According to HISS+SOC, PtIn$_4$ (space group Pm$\bar{3}$m) has a calculated band gap of 0.0 eV.
At the r2SCAN+D3(BJ) level, AlSCl (space group P3m1) shows a calculated band gap of 4.2 eV.
At the hybrid DFT (HSE06) level, HfSiGe$_2$O$_8$ (space group Cmmm) shows a calculated band gap of 4.3 eV.
In the lab, unstrained GaAs (phase not stated) shows a band gap of 1.43 eV (E0 gap). According to MS2, wurtzite GaAs (space group P63mc) (-0.5% biaxial strain in the (11-20) plane) has a calculated band gap of 1.0 eV.
According to DD-r2SCANH, LiTiRhPb (space group F$\bar{4}$3m) (at 2.5 GPa) has a calculated band gap of 1.4 eV.
According to DFT (LDA), NbMoSeTe$_3$ (space group P3m1) (+3% biaxial strain in the (0001) plane) has a calculated band gap of 0.0 eV.
At the DFT (r2SCAN) level, Zr$_3$CN$_2$ (space group P$\bar{3}$m1) (on the lattice of Ti3CN2) shows a calculated band gap of 0.0 eV.
According to DD-r2SCANH+SOC, Cd$_3$ZnTe$_2$S$_2$ (space group Pmm2) has a calculated band gap of 1.5 eV.
At the rev-vdW-DF2 level, TaSe$_2$H (space group R3m) (on the lattice of TaS2H) shows a calculated band gap of 1.2 eV.
According to GW (G0W0 from PBE), Li$_2$SiN$_2$ (space group I4/mmm) has a calculated band gap of 2.2 eV.
According to MGGAC, Na$_2$ThAu$_2$Se$_4$ (space group C2/m) has a calculated band gap of 0.7 eV.
According to hybrid DFT (HSE06), SnGeSi6 (space group Pm) (+2.25% shear strain between [100] and [001]) has a calculated band gap of 0.4 eV.